Simulation summary

Formula  Symmetry  Case  Method  Remark  Result  measured
Li<sub>5</sub>PS<sub>4</sub>Cl<sub>2</sub>  No. 38  -0.75% uniaxial strain along [010]  PET-MAD-S 1.6+D3(BJ) (machine-learned potential)  -  volume per atom 18 A^3/atom  -
Ga3P2As  P3m1  +3% shear strain between [11-20] and [0001]  PBE+D3(BJ)  -  calculated min. direct gap 1.260 eV  -
ScSbSe3  -  sheet  PET-MAD-S 1.6 (machine-learned potential)  -  formation enthalpy -1.1 eV atom⁻¹  -
WTe2  -  sheet, +1% biaxial strain in its plane  r2SCAN meta-GGA  -  calculated bandgap 1.0 eV  -
LiScN2I2  P2_1/c  -  TPSS  -  DOS within ~0.4 eV of E<sub>F</sub> 0.330 states/eV per atom  -
KYHf<sub>2</sub>Te<sub>6</sub>  No. 38  -  GGA-PBEsol  -  formation enthalpy -0.7 eV atom⁻¹  -
CsH2PO4  P21/m  -4.5% uniaxial strain along [001]  GGA-PBEsol  -  average ε<sub>∞</sub> 2.475; mean long-wavelength refractive index 1.573  unstrained CsH2PO4 (P21/m): refractive index = 1.524 (at 589 nm, greatest principal value, optical microscopy)
MgAg2SiS4  I-4  +3% biaxial strain in the (001) plane  SevenNet-0 (machine-learned potential)  -  energy relative to the unstrained structure 5.500 meV/atom; direction-averaged in-plane stress σ<sub>ip</sub> (positive for tension) 1.324 GPa  -
GaBP<sub>2</sub>  No. 115  -  HSE06@PBE  -  calculated bandgap 1.1 eV  -
VIrSi  No. 189  -  GGA-PBE  -  density 10.68 g/cm^3; average nearest-neighbor distance ⟨d<sub>NN</sub>⟩ 2.449 Å; lattice parameter a 6.238 Å; length of lattice vector c 3.755 Å; mean bond length between the Ir site and its 4 nearest neighbours 2.411 Å  -
Sc<sub>3</sub>BN<sub>4</sub>  No. 166  -  PBE0  -  calculated min. direct gap 3.174 eV  -
SnSi<sub>4</sub>Ge<sub>5</sub>  No. 119  +2% uniaxial strain along [001]  GGA-PBEsol  doubtful: the gap is so narrow that the bands may be inverted  directionally averaged hole effective mass (harmonic mean) 0.103 m_e  -